We ran DFT (r2SCAN) on CdCr2Se3S in Imm2 and found that its net moment per magnetic atom with spins free to turn is 3.00 μB. When Na₂MnScO₃F in No. 186 is calculated with r2SCAN+U, the net moment per magnetic atom with spins free to turn is 0.00 μB.